When ZnAl2P2I2 (P1, No. 1) is calculated with r2SCAN meta-GGA, the calculated band gap is 1.16 eV.
When cubic CsPbBr3 (Pm-3m, No. 221) (under biaxial strain of +0.75% in the (001) plane) is calculated with DFT-LDA, the electron effective mass is 0.17 m_e.
When Ga6As2PSb3 (P31m, No. 157) is calculated with SevenNet-l3i5 (machine-learned potential), the bulk modulus is 48 GPa.
We ran B3LYP on GaAlBN3 (P3m1, No. 156) and found that its calculated direct band gap is 4.984 eV.
When Pt3Zn3Sn2 (Pmm2, No. 25) (uniaxially strained by -2% along [100]) is calculated with DFT (PBEsol), the calculated band gap is 0.00 eV.
We ran DFT (PBE) on CeYIr6B4 (P6/mmm) (remark: doubtful: it includes the strain energy of another functional's geometry) and found that its formation energy is -0.66 eV atom⁻¹.
When AlCoPtNi (Pmmm) (+1% uniaxial strain along [001]) is calculated with DFT-LDA, the density of states N(E) averaged over approximately EF ± 0.2 eV is 1.119 states/eV per atom, the ⟨vF⟩ is 2.304 10⁵ m/s, the spin polarization near EF is -47.43 % and the largest on-site spin moment is 1.119 Bohr magnetons.
We ran BLYP on ThP2 (P4/nmm, No. 129) and found that its formation energy is -1.05 eV atom⁻¹.
When WVSiN (Pmm2, No. 25) is calculated with SevenNet-0 (machine-learned potential) (remark: without LO-TO splitting), the top zone-centre optical mode is 469 1/cm.
When Pt2Pd2GeSi3 (Pm, No. 6) is calculated with DFT (PBE), the cell parameter a is 5.693 Å, the unit-cell parameter b is 3.588 Å, the cell parameter along the c axis is 6.120 Å, the calculated density is 10.10 g/cm^3, the average nearest-neighbor distance ⟨dNN⟩ is 2.451 Å and the conventional unit-cell parameter β is 90.07 °.
When Ti4CN3 (C2/m, No. 12) (under biaxial strain of +2.4% in the (001) plane) is calculated with GFN1-xTB (tight binding), the cell volume per atom is 9.6 Å3/atom.
We ran DFT (PBE) on MoPt2Si3 (Pmc2_1, No. 26) (uniaxially strained by -1.5% along [001]) and found that its density of states N(E) averaged over approximately EF ± 0.4 eV is 0.218 states/eV per atom, its strain energy Es is 3.110 meV atom⁻¹ and its axial stress under uniaxial loading (tensile positive) is -4.541 GPa.